Calculated properties

| Compound | Space group | System | experiment | Functional | Remark | Result |
|---|---|---|---|---|---|---|
| Pd6Te | R-3m | - | - | r2SCAN | 37% if the elements aren't told apart | fractional area of the dominant set of symmetry-equivalent faces on the Wulff polyhedron 24 % |
| Al7CuLa2 | I4/mmm | - | - | r2SCAN | - | mass density 4.32 g/cm³; energy above the convex hull of competing phases -7 meV atom⁻¹; crystal binding energy relative to isolated atoms 4.15 eV atom⁻¹; density of states at the Fermi energy 0.27 per eV per atom |
| Pd2InSe3 | P-3m1 | - | - | r2SCAN | - | mass density 7.38 g/cm³; energy above the convex hull of competing phases 54 meV atom⁻¹; crystal binding energy relative to isolated atoms 3.49 eV atom⁻¹; density of states at the Fermi energy 0.39 per eV per atom |
| pseudowollastonite-type strontium germanate | C2/c | - | - | HSE06 | - | net magnetization 0.00 μB/atom |
| SnCu8Ge7O8N8 | Cm | - | - | r²SCANh | - | formation energy from the elements -0.62 eV atom⁻¹ |
| MgSnBi2 | I-42d | (116) surface | - | r²SCAN+rVV10 | - | surface energy per unit area 0.50 J/m² |
| GaFe8Hf3(01-12) surface | R3m | - | - | r2SCAN | - | surface energy per unit area 2.31 J/m² |
| Pd2TbGe | Pnma | - | - | r2SCAN | - | bulk modulus B_0 128 GPa |
| InAsO3 | Pnma | - | - | r2SCAN | - | mass density 6.30 g/cm³; energy above the convex hull of competing phases 43 meV atom⁻¹; crystal binding energy relative to isolated atoms 4.27 eV atom⁻¹ |
| Cr3AlMn2S8 | R-3m | - | - | r2SCAN | - | maximum magnetic moment on an individual atom 4.13 μ_B; net magnetization 0.00 T; energy of the lowest non-ferromagnetic order relative to the ferromagnetic state -8 meV per magnetic atom |
| Li2CdSiS4 | Pmn21 | (230) surface | - | r2SCAN | - | surface energy per unit area 0.36 J/m² |
| Mg2Ge3O8 | C2/m | - | - | r²SCAN (on a learned potential's structures, which DFT didn't relax again where its forces were small, with any size correction from that potential's own relaxations) | - | diffusion barrier of interstitial copper along the most favourable path 0.105 eV |
| PtNi8Ca3 | R-3m | neutral platinum vacancy, Pt-rich conditions | - | r2SCAN | - | energy of formation 2.87 eV |
| RhNb2Hf2 | I4/mmm | - | - | r2SCAN | - | bulk modulus B_0 163 GPa |
| α-W2C | P-3m1 | - | W2C (phase not stated): Young's modulus 419.72 GPa (293 K) | r2SCAN | - | G-modulus 163 GPa; Young modulus 421 GPa |
| La2Si3O9 | P6_3/m | - | - | HSE06 | - | theoretical energy gap 6.08 eV |